crystal  theory  remark  result
In0.75Ga0.25As0.6875P0.3125/In0.9375Ga0.0625As0.1875P0.8125, (001) orientation, at the in-plane lattice constant of InP  HSE06 with spin–orbit coupling  -  electron barrier from the first layer into the second 0.193 eV; hole barrier from the first layer into the second 0.243 eV; computed first layer's gap 0.756 eV; computed second layer's gap 1.19 eV
GaAs0.5Sb0.5/In0.25Al0.75As, (001) orientation, at the in-plane lattice constant of InP  HSE06 with spin–orbit coupling  -  electron barrier from the first layer into the second 0.301 eV; hole barrier from the first layer into the second 0.711 eV; computed first layer's gap 0.741 eV; computed second layer's gap 1.75 eV
In0.625Ga0.375As/In0.0625Al0.9375As, (001) orientation, at the in-plane lattice constant of InP  HSE06 with spin–orbit coupling  -  electron barrier from the first layer into the second 0.745 eV; hole barrier from the first layer into the second 0.379 eV; computed first layer's gap 0.536 eV; computed second layer's gap 1.66 eV
Si0.40625Ge0.59375/Si0.8125Ge0.1875 on Si0.75Ge0.25(001)  HSE06 with spin–orbit coupling  -  electron barrier from the first layer into the second -0.223 eV; hole barrier from the first layer into the second 0.396 eV; computed first layer's gap 0.834 eV; computed second layer's gap 1.01 eV
In0.1875Ga0.8125Sb/AlAs0.25Sb0.75 on AlAs0.25Sb0.75(001)  HSE06 with spin–orbit coupling  -  electron barrier from the first layer into the second 0.300 eV; hole barrier from the first layer into the second 0.705 eV; computed first layer's gap 0.468 eV; computed second layer's gap 1.47 eV
KSbO3/NaSbO3 on SrTiO3(001)  a dielectric-dependent hybrid with spin–orbit coupling  this method failed a lab check: barrier for electrons  electron barrier from the first layer into the second 1.64 eV
CdSe0.125Te0.875/Cd0.5Mg0.5Se0.5Te0.5 on Cd0.5Mg0.5Se0.5Te0.5(110)  HSE06 with spin–orbit coupling  -  electron barrier from the first layer into the second 0.153 eV; hole barrier from the first layer into the second 0.733 eV; computed first layer's gap 1.11 eV; computed second layer's gap 2.00 eV
In0.625Al0.375As/In0.125Ga0.875As0.125Sb0.875, (001) orientation, at the in-plane lattice constant of InP  HSE06 with spin–orbit coupling  -  electron barrier from the first layer into the second 0.347 eV; hole barrier from the first layer into the second -0.978 eV; computed first layer's gap 1.15 eV; computed second layer's gap 0.517 eV